crystal & space group & system & method & electronic density of states near the Fermi level (within about 0.4 eV) [states/eV per atom] \\
\hline
MoReS$_{4}$ & P-3m1 & P = 0.5 GPa & r2SCAN+rVV10 & 0.426 \\